Computed values

interstitial H in amorphous In-Ga oxide (In:Ga = 3:1), 180-atom sample no. 1 by HSE06 + transition-state theory with r2SCAN prefactors (remark: a learned potential made the glass; the activation energy is too high, to judge by measurements) -> log10 of the diffusion pre-exponential factor D_0 in cm²/s, charge state +1, 100 to 400 °C -1.2
adsorbate-free monoclinic HfO₂(-111), band of the antisymmetric Hf-O stretch of O bonded to four Hf (one mode per cell) at the reacting site after the step HfCl3* → HfCl2* + Cl* (earlier: HfCl4 dissociates at its bond to Cl), computational cell 1.3 nm² in area by DFT-PBEsol (remark: not checked against measurements; the product may have lower forms; less sure, as it couples to atoms that were held; rough, from few k-points) -> infrared intensity per cell, sum of the two in-plane polarizations 290 km/mol
4H-SiC, Cl_C–Sc_Si pair, 4H polytype, charge +1, spin 1/2, on the quasi-cubic site of C and the quasi-cubic site of Si, about Cs symmetry, nucleus: Si with 3 C at 1.83 to 1.84 Å, 1 Cl at 2.53 Å and 2 Si at 2.60 to 2.61 Å, with the most spin by DFT-HSE06 (remark: the isotropic part lacks core polarization) -> ²⁹Si HFC A_xx (principal value of smallest magnitude) -79.9 MHz, intermediate-magnitude principal value of the ²⁹Si hyperfine tensor -80.2 MHz, largest-magnitude principal component of A(²⁹Si) -238 MHz
bare Ir(111), band of the symmetric C-H stretch of CH3 bonded to C (the higher in wavenumber of 2 such; one mode per cell) at the reacting site after the step ZnEt2 → ZnEt* + Et*, 1.0 nm² cell by r2SCAN+rVV10 (remark: noisy force constants; the product may have lower forms) -> longitudinal interatomic force constant (Cartesian IFC) of the bond 28.8 eV/Å²
reaction NiCp2(g) + 5 H2(g) → Ni(s) + 5 C2H4(g) by r2SCAN+rVV10//rev-vdW-DF2 (remark: this method missed its lab check, putting depositions too far uphill) -> reaction energy without zero-point or thermal corrections -0.98 eV, reaction Gibbs energy at 200 °C with all gaseous species at partial pressures of 1 bar -0.37 eV, reaction Gibbs energy at 300 °C with all gaseous species at partial pressures of 1 bar -0.39 eV, reaction Gibbs energy at 400 °C with all gaseous species at partial pressures of 1 bar -0.39 eV
CH2CH2OH adsorbed on Mo(110) precovered with 2.3 (EtCp) per nm², 1.75 nm² cell by optB88-vdW//rev-vdW-DF2 (remark: the same calculation in rev-vdW-DF2 missed its lab check on clean surfaces; the clean surface was searched harder than the layer; the clean surface's cell may differ in width) -> adsorption energy penalty vs. the clean surface (positive = weaker binding) 0.84 eV
a-InGaZnO₄ (6.9 OH/nm²), band of the O-H stretch of hydrogen-bonded OH bonded to Ga and In (one mode per cell) at the reacting site after the step O-H* + O-MoO2Cl* → (O)2MoO2* + HCl (earlier: MoO2Cl2 binds at O-H and loses Cl as HCl), computational cell 1.2 nm² in area by DFT-PBEsol (remark: not checked against measurements; one small patch, and a learned potential made the glass; the product may have lower forms; rough, from few k-points) -> infrared intensity per cell, sum of the two in-plane polarizations 2100 km/mol
amorphous InGaO_x (In/Ga = 2/1), Ga atom (bonded to 4 O; 3.17 Å from the defect) at interstitial H (charge -1; as H on metal; nearest metals Ga at 1.6 Å, In at 2.5 Å, In at 2.8 Å, In at 3.0 Å and Ga at 3.2 Å) by LAK on r2SCAN geometries (remark: such values missed their lab check; a learned potential made the glass; usually not the lowest form at this charge) -> ⁷¹Ga C_Q 27.0 MHz
diamond cubic Si, Bi_Si–S_Si pair, charge +1, C3v symmetry, atom: the defect's S, with 3 Si as neighbours by HSE06 at r2SCAN's lattice -> highest local vibrational mode (LVM) frequency with only this atom allowed to move (64-site supercell, single-k-point sampling) 310 cm⁻¹
gaseous ScCp2(SH)⁻, doublet, anion of: bis(cyclopentadienyl)(sulfanyl)scandium by ωB97X-D3(BJ) -> q_Hirshfeld(Sc) 0.21 e, sum of Hirshfeld atomic charges over each C5H5 ligand -0.41 e, Hirshfeld partial charge of the hydrosulfido ligand -0.41 e, Hirshfeld spin population on the Sc atom 0.73, Hirshfeld spin population on each cyclopentadienyl ligand 0.13, stockholder spin population of the HS ligand 0.01
alpha-MoO₃, Au_Mo by r2SCAN+rVV10 with HSE06 band edges (remark: spin-orbit coupling matters here, and is left out; less sure for a partly filled d or f shell; the host's gap is unsure) -> (0/1+) donor level above the valence band 1.05 eV, (0/1+) donor level below the conduction band 2.20 eV, (1-/0) acceptor level above the valence band 2.31 eV, (1-/0) acceptor level below the conduction band 0.93 eV, (3-/1-) transition level above the valence band 2.35 eV, (3-/1-) transition level below the conduction band 0.90 eV
polar orthorhombic (Pca21) ZrO₂ with Ga on 12.5% of the cation sites and compensating vacancies on 3.12% of the O sites, epitaxial constraint: polar phase (001), biaxial strain -2%, orientation of lowest energy for this phase, 1 SQS, Zr₂₈Ga₄O₆₂ by r2SCAN+rVV10 -> effective coordination number of Ga 5.1, mean bond distance of Ga to its bonded neighbours 1.959 Å, effective coordination number of Zr 6.3, mean bond distance of Zr to its bonded neighbours 2.128 Å, effective coordination number of O 3.2, mean bond distance of O to its bonded neighbours 2.105 Å
amorphous In-Ga-Zn oxide (In:Ga:Zn = 2:1:3), O atom (of a hydroxyl; neighbours Zn at 1.94 Å (which has 4 O), Zn at 2.08 Å (4 O); H at 0.971 Å; 0.97 Å from the defect) at an O vacancy holding two H (charge +2; as one H on metal and a hydroxyl; the missing O was bonded to 4 In; nearest metals In at 2.2 Å, In at 2.2 Å, In at 2.5 Å, Zn at 3.0 Å and In at 3.1 Å) by r2SCAN ΔSCF (remark: a learned potential made the glass; includes a lasting rearrangement of the glass; without the cell's charged background, about 0.2 eV higher per unit of positive charge) -> ΔBE(O 1s) relative to the O mean in the defect-free film 1.19 eV
C on O's site with added H near the interface of amorphous HfO2 on amorphous InGaZnO4, 3.1 Å into the amorphous InGaZnO4 from interface 1 by HISS (remark: one site in one model; shallow levels aren't counted; the passivant doesn't stay bonded at the defect; includes a wider rearrangement of the stack; its depth differs with its charge) -> most stable charge state over the full E_F range of the a-InGaZnO₄ bandgap 7 e
C dangling bond (backed by three C, a C on a Si site of the top layer) with added S near the interface of SiO2 on the polar faces of 4H-SiC (model 4), 4H-SiC(0001) Si-face/SiO₂, interface no. 1, 1.1 Å on the semiconductor side by HISS (remark: one site in one model; the site was built around H, so may be tight; a lower structure may be missing; its depth differs with its charge; not checked against measurements) -> sulfur binding energy (positive when bound, relative to the free atom) for a charge-conserving reaction at q = 0 1.97 eV, sulfur binding energy (positive when bound, relative to the free atom) for a charge-conserving reaction at q = -1 3.30 eV, S binding energy relative to the gas-phase atom (positive when bound, E_F midway between the VBM and CBM of 4H-SiC) 1.97 eV, binding energy relative to an isolated S atom with the Fermi level at the conduction band minimum of 4H-SiC (positive = bound) 3.02 eV
ordered Hf₀.₅Zr₀.₅O₂ [Pc], Ta_Hf–Y_Zr pair, polar orthorhombic phase, Hf and Zr in alternate (001) planes, charge -1, spin 1/2, about C1 symmetry, nucleus: Hf with 7 O at 2.05 to 2.28 Å, 3.79 Å from the atom with the most spin by DD-PBE0 on HSE06 geometries (remark: hardly checked against measurements for such a metal; the isotropic part lacks core polarization) -> ¹⁷⁷Hf Fermi contact hyperfine interaction 3.22 MHz, ¹⁷⁷Hf anisotropic hyperfine parameter b (A∥ = a + 2b) 0.42 MHz
amorphous In-Zn oxide (In:Zn = 1:2), Zn atom (bonded to 4 O; to 5 O without the defect; 2.43 Å from the defect) at an O vacancy holding two H (charge 0; as two H on metals; the missing O was bonded to 2 In and 2 Zn; nearest metals In at 2.1 Å, Zn at 2.2 Å, Zn at 2.4 Å, In at 2.8 Å and Zn at 3.0 Å) by HSE06 on r2SCAN geometries (remark: such values missed their lab check; a learned potential made the glass; includes a lasting rearrangement of the glass) -> C_Q(⁶⁷Zn) 33.2 MHz
N on Si's site near the interface of pseudomorphic Si0.75Ge0.25 on Si(001), d = 3.1 Å from interface 1 into Si₀.₇₅Ge₀.₂₅, NN: 4 Si by DFT-HSE06 (remark: one site in one model; this method missed its lab check; includes rebonding) -> vertical CTL from q = +1 to q = 0 with respect to the Si₀.₇₅Ge₀.₂₅ VBM 0.52 eV, reorganisation energy released in charge state 0 after vertical charge transition from +1 0.41 eV, 1D configuration coordinate offset ΔQ, charge states +1/0 5.6 amu^½ Å
Ti→Ni substitution at the coincident-site-lattice interface of C54 TiSi₂(001) and cubic 3C-SiC(111) (Si-terminated), substituting on the most open Ti site, one solute atom per 0.59 nm², matched at 3:7 surface cells, rotated by 10.7°, SiC strained by 1.6% and 1%, with a the shortest axis and c the longest by DFT-r2SCAN (remark: not checked against measurements; an idealized interface, with no sites tried inside the SiC) -> E_seg relative to a substitutional site in bulk TiSi₂ (negative if bound) 0.33 eV
(101) surface of α-cristobalite SiO₂ with 4.9 Q³ silanols/nm², band of the symmetric C-H stretch of CH3 bonded to Si (3 modes per cell) at the reacting site before the step O-SiMe3* + ZnEt2 → O-ZnEt* + SiMe3Et (earlier: SiMe3(NMe2) binds at O-H and loses NMe2 as HNMe2), computational cell 1.6 nm² in area by r2SCAN+rVV10 (remark: not checked against measurements) -> out-of-plane IR intensity per cell 2.2 km/mol
hexagonal TiB₂ [P6/mmm], vacancy-mediated migration of Os, on the Ti sublattice, in a pair with one Ti vacancy by PBEsol on r2SCAN geometries (remark: not checked against measurements; may not be converged with the cell's size) -> E_b(solute–vacancy), with E_b > 0 for attraction 0.93 eV
C-type Y₂O₃, Sb_Y, Y site with 6 O ligands, mean bond length 2.28 Å, net spin moment 1 μB when the charge is +1 and 0 μB when it is 0 by HISS (remark: one charge is never the lowest (negative U); the host also self-traps holes; such values missed their lab check) -> PL band width W(0 K) for hole capture by the 0 state 0.56 eV
C [Fd-3m], Mg on C's site next to interstitial H, net spin 1 μB at charge 0 and 0 μB at charge -1 by DFT-HSE06 -> (1-/0) acceptor level above the valence band 2.03 eV, (1-/0) acceptor level below the conduction band 3.27 eV
boron at the coincidence interface of copper (111) with silicon-terminated 3C-SiC(111), 1 solute per 0.72 nm², 13:9 surface unit cell match, twist angle 13.9°, SiC strain -1.4% and -1.4% by DFT-PBEsol (remark: the same calculation in r2SCAN missed its lab check; an idealized interface, with no sites tried inside the SiC; the conductor would break within itself first; includes a transfer of charge that parted faces wouldn't have) -> Rice-Wang change in work of separation per solute atom, solute on the SiC fracture surface (negative if embrittling) -1.44 eV